Computed values

- MgHgS2 [P4/mmm]: r2SCAN theoretical band gap 0.00 eV
- ScTaC2 [R-3m, #166], neutral Ta-on-Sc antisite defect, 28-atom cell, from the pure elements: PW91 (remark: doubtful: it includes the strain energy of another functional's geometry) formation energy -0.27 eV
- silicon (Si), neutral vacancy, 54-atom cell: PBE (remark: doubtful) net spin moment of the cell 0.181 μB, largest spin moment on one atom 0.011 μB
- chalcopyrite copper indium sulfide [I-42d, #122], Si-on-In substitution, 12.5% Si: PBEsol lattice constant a 5.461 Å, lattice constant c 11.02 Å, mean distance from the doped site to its 4 nearest neighbours 2.209 Å, change in volume per atom -1.308 %
- RuRhCo2 [P4/mmm, #123], (110) facet, 5.6 Å film: PBE density of states within about 0.2 eV of the Fermi level 2.115 states/eV per atom, spin polarisation near the Fermi level -29.11 %, largest spin moment on one atom 1.584 μB
- ordered GaAs0.2Sb0.8 [R3m, #160], Te-on-Sb substitution (site 1 of 4), 25% Te: PBE+rVV10L density of states within about 0.4 eV of the Fermi level 0.271 states/eV per atom
- PZT 50/50 (Pb2ZrTiO6) [Pmm2, #25]: PBEsol (remark: doubtful: it includes the strain energy of another functional's geometry) formation energy -2.43 eV per atom
- ThAl3 [P63/mmc, #194], neutral vacancy on the Al sublattice, 24-atom cell: PBEsol density of states within about 0.4 eV of the Fermi level 0.488 states/eV per atom
- TiPtSi [Pnma, #62], (010) facet, 3.8 Å film: r2SCAN work function 4.51 eV
- NbWMoSi6 [Imm2, #44], neutral vacancy on the Si sublattice (next to 2 Mo, 2 Nb, 5 Si and 1 W), 27-atom cell: PBE mean outward shift of the defect site's first shell of neighbours -0.005 Å, largest shift of a host atom 0.106 Å
- cadmium silicon arsenide (CdSiAs2) [R3m, #160], neutral vacancy on the Si sublattice, 28-atom cell, from the pure elements: PBEsol formation energy -0.32 eV
- rock-salt gallium nitride, (001) facet, 12.8 Å film: HSE06 electron affinity 4.15 eV; vs experimental value: GaN (P63mc): electron affinity 4 eV
- ordered MoTe1.5S0.5 [Cm, #8], 2D sheet, 1 layer: r2SCAN (remark: doubtful) electron affinity 4.21 eV
- SrS, (110) film, about 8 Å thick, with Sn for the outermost Sr: PBE theoretical band gap 1.00 eV
- Nb4CoSi [P4/mcc, #124], (101) facet, 5.8 Å film: AM05 density of states within about 0.2 eV of the Fermi level 1.085 states/eV per atom
- Hf2ZrS6 [R-3, #148], 2D sheet, 2 layers: r²SCAN+rVV10 ionization energy 6.67 eV
- PdSeS [Pca21, #29], (100) facet, 5.8 Å film: WC ionization energy 5.43 eV
- Ta4Nb4C5P3 [Cm, #8]: LAK (remark: doubtful: it includes the strain energy of another functional's geometry) energy of mixing from TaNbP2 and TaNbC2 in the Pmm2 structure 196.9 meV/atom
- CeFeSi [P4/nmm, #129], (100) facet, 4.0 Å film: PBE theoretical smallest direct gap 0.194 eV
- alpha-tellurium dioxide, neutral native O interstitial, 24-atom cell, O-rich: r2SCAN (remark: doubtful: it includes the strain energy of another functional's geometry) formation energy 0.97 eV
- 2H Cu3Al martensite: r2SCAN volume 12.1 Å³ per atom
- CoPtSi2 [Pmn21, #31]: r2SCAN density of states within about 0.4 eV of the Fermi level 0.206 states/eV per atom
- InGa4P5 [Cm], (010) surface, 7.8 Å film: PBEsol surface energy 0.80 J/m²
- BiCu [P63/mmc, #194], neutral Bi-on-Cu antisite defect, 32-atom cell, Bi-rich: MACE-MPA-0 (machine-learned potential) formation energy 1.14 eV
- AgCu8N3 [Cmmm, #65], Pb-on-Cu substitution (site 1 of 3), 1 in 16: PBEsol lattice constant a 5.432 Å, lattice constant b 16.47 Å, lattice constant c 3.952 Å, mean distance from the doped site to its 2 nearest neighbours 2.582 Å, change in volume per atom 4.814 %
- RuGeS [Pmn21, #31], (100) facet, 7.4 Å film: PBE mean distance to the nearest neighbour 2.343 Å, distance between the film's outermost nuclei 6.332 Å, shortest distance between two atoms 2.249 Å
- Hg2ZnTe3 [P1], neutral Zn vacancy (site 1 of 2), 24-atom cell, from the pure elements: PET-OMAD-S (machine-learned potential) formation energy 1.86 eV
- nickel monoaluminide (NiAl), (11-20)-oriented film, about 8 Å thick ({110} on the underlying cubic axes): PBEsol work function 4.14 eV
- CuPt-ordered In0.5Al0.5P: PBE0@PBE theoretical band gap 2.70 eV; vs experimental value: In0.5Al0.5P (alloy, F-43m): smallest direct gap 2.61 eV (film, 6e+17 carriers per cm³, p-type cladding layer in laser structure, photoreflectance)
- RuNiSi2, (110)-oriented film, about 8 Å thick: LDA theoretical band gap 0.00 eV
- MgZn2O3 [P3m1, #156], neutral vacancy on the O sublattice (site 5 of 6), 36-atom cell, from the pure elements: SevenNet-0 (machine-learned potential) formation energy 4.97 eV
- CoCu5 [P2/m, #10]: MEAM (force field) (remark: without LO-TO splitting) highest zone-center phonon 231 cm⁻¹